First-principles data

Calculations on S on O's site in monoclinic ZrO2 (P21/c) (on the O site with 3 Zr neighbours at a mean 2.09 Å, net spin 0 μB at charge +6 and 1 μB at charge +5, in a metastable form at charge +5) with DD-r²SCAN (remark: it has rearranged away from the named sites; one charge is never the lowest (negative U); an unsure charge correction; such values missed their lab check) yield a ΔE_rel at q = +6, initial geometry q = +5 of 1.02 eV, a S (q = +6, from the q = +5 geometry) of 21, an effective phonon frequency ħΩ for charge state +6 in the +6/+5 configuration coordinate diagram of 42 meV and an effective phonon frequency ħΩ for charge state +5 in the +6/+5 configuration coordinate diagram of 40 meV.
Calculations on a N-on-Si antisite (N_{Si}) in beta-Si3N4 (net magnetization 1 μB (q = +2), 0 μB (q = +1)) with DD-r²SCAN (remark: a lower electronic state was found; such values missed their lab check) yield a ΔE_rel at q = +1, initial geometry q = +2 of 1.39 eV.
Calculations on the Au interstitial (Au_{i}) in low quartz (SiO2) (overall spin moment 1 μB when the defect charge is 0, 0 μB when it is -1, metastable arrangement when it is -1) with DD-r²SCAN (remark: one charge is never the lowest (negative U); such values missed their lab check) yield a ΔE_rel at q = 0, initial geometry q = -1 of 1.32 eV, a S (q = 0, from the q = -1 geometry) of 40, an effective phonon frequency ħΩ for charge state 0 in the 0/-1 configuration coordinate diagram of 26 meV, a ΔE_rel at q = -1, initial geometry q = 0 of 1.51 eV, a S (q = -1, from the q = 0 geometry) of 41 and an effective phonon frequency ħΩ for charge state -1 in the 0/-1 configuration coordinate diagram of 31 meV.
With HISS, we obtain for Se on O's site in α-Al2O3 (R-3c) (net spin 0 μB at charge +2 and 1 μB at charge +1) (remark: one charge is never the lowest (negative U); a lower electronic state was found; such values missed their lab check) a ΔE_rel at q = +2, initial geometry q = +1 of 2.58 eV and a ΔE_rel at q = +1, initial geometry q = +2 of 2.92 eV.
Calculations on B on Si's site next to In on Si's site in diamond cubic Si (Fd-3m) (net spin 1 μB at charge -1 and 0 μB at charge -2) with HISS (remark: the pair isn't bound at some charges; such values missed their lab check) yield a ΔE_rel at q = -1, initial geometry q = -2 of 0.19 eV, a S (q = -1, from the q = -2 geometry) of 8.3, an effective phonon frequency ħΩ for charge state -1 in the -1/-2 configuration coordinate diagram of 23 meV, a ΔE_rel at q = -2, initial geometry q = -1 of 0.23 eV, a S (q = -2, from the q = -1 geometry) of 8.0 and an effective phonon frequency ħΩ for charge state -2 in the -1/-2 configuration coordinate diagram of 29 meV.
Calculations on a vacant La site (Va_{La}) in hexagonal La2O3 (overall spin moment 1 μB when the defect charge is 0, 0 μB when it is -1, metastable arrangement when it is 0) with HISS (remark: the same atoms are lower as another defect; such values missed their lab check) yield a ΔE_rel at q = 0, initial geometry q = -1 of 1.18 eV, a S (q = 0, from the q = -1 geometry) of 44, an effective phonon frequency ħΩ for charge state 0 in the 0/-1 configuration coordinate diagram of 22 meV, a ΔE_rel at q = -1, initial geometry q = 0 of 1.30 eV, a S (q = -1, from the q = 0 geometry) of 44 and an effective phonon frequency ħΩ for charge state -1 in the 0/-1 configuration coordinate diagram of 25 meV.
With DFT (r2SCAN), we obtain for Hf-site Sr (Sr_{Hf}) in monoclinic HfO2 (P21/c, No. 14) (overall spin moment 2 μB when the defect charge is +2, 1 μB when it is +1, metastable arrangement when it is +2) (remark: one charge would lose its carrier to a band; depends on the cell's size; such values missed their lab check) a ΔE_rel at q = +2, initial geometry q = +1 of 0.32 eV, a S (q = +2, from the q = +1 geometry) of 4.9, an effective phonon frequency ħΩ for charge state +2 in the +2/+1 configuration coordinate diagram of 24 meV, a ΔE_rel at q = +1, initial geometry q = +2 of 0.34 eV, a S (q = +1, from the q = +2 geometry) of 5.4 and an effective phonon frequency ħΩ for charge state +1 in the +2/+1 configuration coordinate diagram of 29 meV.
With hybrid DFT (HSE06), we obtain for the complex formed by Zn-site Li and a vacant In site (Li_{Zn}–Va_{In}) in InGaZnO4 (P2/m, No. 10) (cation-ordered model, 6-fold O-coordinated In site, mean neighbour distance 2.19 Å, spin moment 1 μB at charge -1 and 2 μB at charge -2, higher-energy local minimum at charge -1) (remark: may be a broken-symmetry spin state; one charge is never the lowest (negative U); from an extrapolated curve; such values missed their lab check) a ΔE_rel at q = -1, initial geometry q = -2 of 0.78 eV and a S (q = -1, from the q = -2 geometry) of 24.